Simulation summary

formula; case; theory; remark; log10 of the equilibrium fractional coverage by the intact molecule at 250 °C, ignoring reactions
amorphous SiO2 with 4.1 OH per nm²; RuO4 adsorbed, 1.45 nm² cell, gas at 10 Pa; transition-state theory on ωB97M-V//r2SCAN+rVV10; "not checked against measurements; one patch of a glass that a learned potential made; the slab has a lower form"; -6.1
amorphous Al2O3 with 7.2 OH per nm²; "bis(tert-butylimido)bis(dimethylamido)molybdenum adsorbed on a full inhibitor layer of bis(dimethylamino)dimethylsilane (bound by SiMe2(NMe2)2 + H* → SiC4H12N* + C2H7N; 1.8 per nm²), 1.11 nm² cell, gas at 10 Pa"; transition-state theory on ωB97M-V//r2SCAN+rVV10; "not checked against measurements; crowded by its periodic images; one patch of a glass that a learned potential made; the slab has a lower form; with estimated vibrations"; -8.7
W(110) (clean surface); "Hf(NO3)4 adsorbed on a full inhibitor layer of butanethiol (bound by BuSH → C4H9* + S* + ½ H2; 2.7 per nm²), surface cell area 1.48 nm², p = 10 Pa"; transition-state theory on r2SCAN+rVV10; "not checked against measurements; the adsorbed precursor is ionized, so this holds only at about one per cell; with estimated vibrations"; -5.1
Ru(0001) (clean surface); "RuO4 adsorbed on a full inhibitor layer of 1,2,4-triazole (bound by triazole → C2H3N3*; 3.8 per nm²), surface cell area 1.57 nm², p = 10 Pa"; transition-state theory on rev-vdW-DF2//r2SCAN+rVV10; "not checked against measurements; with estimated vibrations"; 0.0
a-Si3N4 slab terminated by NH2 (4.3 nm⁻²) and NH (4.3 nm⁻²); "tetrakis(dimethylamido)hafnium adsorbed on a full inhibitor layer of 2,2,6,6-tetramethyl-3,5-heptanedione (enol) (bound by Hthd + NH2* → C11H19O2* + NH3; 1.7 per nm²), less one molecule per cell,, surface cell area 1.16 nm², p = 10 Pa"; transition-state theory on ωB97M-V//r2SCAN+rVV10; "not checked against measurements; one patch of a glass that a learned potential made; the reference layer relaxed to a lower form; the slab has a lower form; with estimated vibrations"; -4.8
bare TiN(100); "Mo(C6H6)2 adsorbed on a full inhibitor layer of acetylacetone (enol) (bound by Hacac → C5H7O2* + ½ H2; 3.4 per nm²), 1.78 nm² cell, gas at 10 Pa"; transition-state theory on optB88-vdW//r2SCAN+rVV10; "not checked against measurements; a structure isn't fully relaxed; its electronic state is in doubt; with estimated vibrations"; -6.2